Calculations on Al2Se2Te [R-3m] (lattice parameters set to Ga2Se2Te values) with vdW-DF yield a calculated E_g of 0.00 eV. With r2SCAN+rVV10, we obtain for ordered WGe0.5Si0.5O4 [Cmm2] a calculated E_g of 0.00 eV.